* wurtzite-type Al0.75Sc0.25N with lanthanum substituted on 16.7% of the cation sites, (0001) film, equibiaxial strain -1%, one SQS realization, cell contents Al28Sc12La8N48: GGA-PBEsol (remark: not checked against measurements) lattice constant a 3.334 Å, lattice constant c 5.241 Å
* layered hexagonal (held flat) Al0.67Sc0.33N with compensating vacancies on 4.17% of the cation sites and compensating vacancies on 4.17% of the N sites, stress-free, one quasi-random Al30Sc16N46 cell: DFT-LDA lattice constant a 3.417 Å, lattice constant c 4.222 Å